Formula & Symmetry & Method & Result \\
\hline
ZrPtGa5 & P4/mmm & r²SCAN & average Zr Bader charge 1.36 e; average Pt Bader charge -1.40 e; average Ga Bader charge 0.01 e \\
TlCmTe₂ & R-3m & r2SCAN+rVV10 & average Tl Bader charge 0.49 e; mean net atomic charge of curium from Bader analysis 1.63 e; average Te Bader charge -1.06 e \\
K₂O₉Si₃Ti & R3 & r²SCAN & average K Bader charge 0.89 e; average Ti Bader charge 2.46 e; average Si Bader charge 3.32 e; average O Bader charge -1.58 e \\
C₂Ca₁₁N₁₀ & P4₂/mnm & r²SCAN & average Ca Bader charge 1.43 e; average C Bader charge 1.59 e; average N Bader charge -1.89 e \\
GaPt₂RhSn₂Y₃ & Amm2 & r²SCAN & average Y Bader charge 1.74 e; average Rh Bader charge -1.23 e; average Pt Bader charge -1.84 e; average Ga Bader charge -0.10 e; average Sn Bader charge -0.10 e \\
Bi₄La₅Sb & I4/m & r2SCAN+rVV10 & average La Bader charge 1.57 e; average Bi Bader charge -1.55 e; average Sb Bader charge -1.64 e \\
Br₈CdTl₂U & P2/m & r2SCAN+U & average Tl Bader charge 0.73 e; average Cd Bader charge 1.08 e; average U Bader charge 2.27 e; average Br Bader charge -0.60 e \\
SrMgVF6 & P-31c & r2SCAN+U & average Sr Bader charge 1.75 e; average Mg Bader charge 1.79 e; average V Bader charge 1.61 e; average F Bader charge -0.86 e \\
SbSe₂ & Cmcm & r2SCAN+rVV10 & average Sb Bader charge 1.00 e; average Se Bader charge -0.50 e \\
Au₇Ge₄Sr₃ & Imm2 & r²SCAN & average Sr Bader charge 1.43 e; average Au Bader charge -0.59 e; average Ge Bader charge -0.04 e \\
Ag2CoCr2S6 & C2/m & r²SCAN & average Ag Bader charge 0.39 e; average Co Bader charge 0.84 e; average Cr Bader charge 1.41 e; average S Bader charge -0.74 e \\
TaNbNiPd & P4mm & r²SCAN & average Ta Bader charge 0.73 e; average Nb Bader charge 0.77 e; average Ni Bader charge -0.64 e; average Pd Bader charge -0.87 e \\
MgY₂Zn₂ & P4/mbm & r²SCAN & average Y Bader charge 1.50 e; average Mg Bader charge 0.94 e; average Zn Bader charge -1.97 e \\
Fe2SbAs3 & Pm & r²SCAN & average Fe Bader charge 0.33 e; average Sb Bader charge 0.15 e; average As Bader charge -0.27 e \\
FeP₆Si & C2/m & r²SCAN & average Fe Bader charge 0.33 e; average Si Bader charge 1.92 e; average P Bader charge -0.37 e \\
WPt9Cu2 & P4/mmm & r²SCAN & average W Bader charge 1.46 e; average Pt Bader charge -0.27 e; average Cu Bader charge 0.47 e \\
AgPd₂Y₅ & I4/mcm & r²SCAN & average Y Bader charge 1.38 e; average Pd Bader charge -2.24 e; average Ag Bader charge -2.29 e \\
IrO₆PdSr₂ & C2/m & r²SCAN & average Sr Bader charge 1.62 e; average Pd Bader charge 0.91 e; average Ir Bader charge 2.22 e; average O Bader charge -1.06 e \\
N₂Sr₃ & C2/m & r²SCAN & average Sr Bader charge 1.35 e; average N Bader charge -2.02 e \\
Ca₈CoO₂₈Si₈Zn₃ & P-4 & r2SCAN+U & average Ca Bader charge 1.66 e; average Zn Bader charge 1.35 e; average Co Bader charge 1.38 e; average Si Bader charge 3.30 e; average O Bader charge -1.61 e \\
AgKS₃Th & Cmcm & r2SCAN+rVV10 & average K Bader charge 0.84 e; average Ag Bader charge 0.24 e; average Th Bader charge 2.33 e; average S Bader charge -1.14 e \\
Al₇Y₃Zn₂ & R-3m & r²SCAN & average Y Bader charge 1.43 e; average Zn Bader charge -1.33 e; average Al Bader charge -0.23 e \\
Cs₂Ni₃S₄ & P6₃/mmc & r2SCAN+rVV10 & average Cs Bader charge 0.80 e; average Ni Bader charge 0.49 e; average S Bader charge -0.77 e \\
AgCrSe₄Zr & Imma & r²SCAN & average Ag Bader charge 0.38 e; average Cr Bader charge 1.28 e; average Zr Bader charge 2.07 e; average Se Bader charge -0.93 e \\